compound	space group	system	theory	remark	result
Janus SSeSn	#156	sheet, 5-layer	rev-vdW-DF2	doubtful	electron affinity (EA) 6.33 eV
SnTa2	#139	(101) face, film 9.8 angstroms in thickness	r²SCAN	-	surface energy per unit area 2.49 J m⁻²
CrIr2Rh	#40	(100) face, film 8.5 angstroms in thickness	r²SCAN	-	surface energy per unit area 2.41 J m⁻²
V2CoNi3	C2	-	r²SCAN	-	volume 11.1 Å3/atom
BiCu2Sc2	#127	neutral N(i), 30-site supercell, all Δμ = 0 relative to the elemental phases	SG4	doubtful: it includes the strain energy of another functional's geometry	formation energy -1.76 eV
Zr2Se3Te	Cm	sheet, 1 layer	LDA	-	average DOS within approximately ±0.2 eV of the Fermi level 0.146 states/eV per atom
AlCrF6	#148	(11-20) face, film 7.4 angstroms in thickness	PBEsol+DMFT	-	computed band gap 3.52 eV
Ni3Rh	#59	-	PET-OMat-S (machine-learned potential)	-	wavenumber of the lowest-lying optical phonon at the Brillouin zone centre (negative if imaginary) 128.1 1/cm
Ga4Ni3Sr3	#160	neutral V(Ga) (6-fold site), 30 atoms per supercell	r²SCAN	doubtful: the average over energy may be far from the value at the Fermi level itself, and can even change the other way	average DOS within approximately ±0.4 eV of the Fermi level 0.505 states/eV per atom
As6Mo3Nb	#8	-	r2SCAN+SOC	-	average DOS within approximately ±0.4 eV of the Fermi level 0.406 states/eV per atom
AgAs2Cs4Cu	#12	-	HSE	-	volume 36.7 Å3/atom
Pd3Se4	#166	neutral V(Se) (site 2 of 2), 28-atom supercell, Pd-rich conditions	SevenNet-0 (machine-learned potential)	doubtful: it includes the strain energy of another functional's geometry	formation energy 0.20 eV